Computed values

LiBaAgSnS$_4$ in I$\bar{4}$
functional: r2SCAN
mass density: 4.23 g/cm³
energy relative to the most stable decomposition products: 3 meV per atom
cohesive energy: 3.88 eV/atom

Y$_{32}$RhBi$_{15}$Sb$_{16}$ in Pm$\bar{3}$m
functional: r2SCAN
E$_{form}$: -1.23 eV/atom

VCr$_2$C$_2$H in P$\bar{3}$m1
functional: PBEsol
mass density: 6.34 g/cm³
energy relative to the most stable decomposition products: 11 meV per atom
density of states at the Fermi energy: 0.56 per eV per atom

AgI in P$\bar{3}$m1, (0001) surface
functional: r2SCAN+rVV10
specific surface energy: 0.12 J/m^2

TiZnGa$_2$ in P4/mmm, (1 1 1) surface
functional: r2SCAN+rVV10
electron work function: 4.63 eV

ZrSe in I41md
functional: r2SCAN
magnetic moment: 0.00 Bohr magnetons per atom

LiTi$_2$O$_2$N in P6$_3$/mmc
functional: r2SCAN
mass density: 4.38 g/cm³
energy relative to the most stable decomposition products: 73 meV per atom
cohesive energy: 6.06 eV/atom
density of states at the Fermi energy: 0.14 per eV per atom

SmZr2N3 in C2/m
functional: r2SCAN
E$_{form}$: -1.87 eV/atom

La10Ir23 in P-3m1
functional: r2SCAN
average volume per atom: 18.9 Å³ per atom

ScIn$_2$W$_4$N$_6$ in R$\bar{3}$m
functional: r2SCAN+rVV10
E$_{form}$: -0.65 eV/atom

NaLiMgGeSe$_4$ in I$\bar{4}$, (1 0 0) surface
functional: r2SCAN+rVV10
specific surface energy: 0.56 J/m^2

Co$_9$Ga$_8$Sn$_2$ in P4/mmm
functional: r2SCAN
remark: the magnetic order is undecided
magnetic moment: 0.04 Bohr magnetons per atom

Ca2Ta2O7 in Fd-3m
functional: HSEsol
calculated energy gap: 3.86 eV

Ca$_{39}$RuO$_{40}$ in P4/m
functional: r2SCAN
average volume per atom: 13.6 Å³ per atom

Na$_3$Al$_2$V$_3$O$_{12}$ in Ia$\bar{3}$d
functional: PBEsol
bulk modulus: 101 GPa

ZnSnN$_2$ in P$\bar{4}$m2
functional: HSE06
magnetic moment: 0.00 Bohr magnetons per atom

AgIn$_3$Te$_2$Se$_3$ in P1
functional: G0W0 with spin-orbit coupling
calculated energy gap: 1.20 eV

Ca$_5$Te$_3$ in P4/nmm
functional: r2SCAN+rVV10
magnetic moment: 0.01 Bohr magnetons per atom

CaAg$_2$SiS$_4$ in I222
functional: HSE06 with spin-orbit coupling
offset of the lowest direct bandgap above the fundamental bandgap (HSE06 hybrid functional with spin–orbit interaction): 0.55 eV
HSE06 band gap reduction due to spin-orbit coupling: 0.01 eV

Hf$_2$N$_2$Te in Immm
functional: HSE06
E$_{form}$: -1.55 eV/atom

GaTiW3Si8N16 in P-6m2
functional: r2SCAN
G: 53 GPa
Young's modulus E: 137 GPa

EuTl3 in P63/mmc, (10-10) surface
functional: RPBE
remark: relaxed again to a volume 11% larger than its try's
ΔE_N (RPBE): 0.48 eV

Tl$_2$WO$_6$ in P2$_1$/c
functional: HSE06
calculated energy gap: 2.70 eV

KAl$_6$O$_2$N$_5$ in P$\bar{4}$m2, (0 0 1) surface
functional: r2SCAN+rVV10
specific surface energy: 0.79 J/m^2

Rh$_2$TlAs$_2$ in I4/mmm
functional: r2SCAN
magnetic moment: 0.00 Bohr magnetons per atom

Tl$_2$TaO$_4$ in I4/mmm
functional: r2SCAN
E$_{form}$: -1.82 eV/atom

Fe$_4$Co$_5$ in I4/mmm, (1 1 0) surface
functional: r2SCAN
electron work function: 4.86 eV

TlBa$_6$Lu$_2$Ta$_3$O$_{18}$ in C2/m
functional: r2SCAN
average volume per atom: 14.8 Å³ per atom

CaZnMoO$_5$ in C2/m
functional: r2SCAN
average volume per atom: 16.8 Å³ per atom

GdTiTaO$_6$ in P2$_1$/c, elements: metals
functional: r2SCAN
ΔE for the lowest-energy site swap of two unlike atoms: 0.15 eV

La$_3$Nb$_2$N$_6$ in I4/mmm
functional: r2SCAN
γ (most stable face and termination): 1.26 J/m^2

Heusler Ni$_2$TiGa in Fm$\bar{3}$m, (3 3 1) surface, nonmagnetic calculation
functional: r2SCAN
specific surface energy: 2.07 J/m^2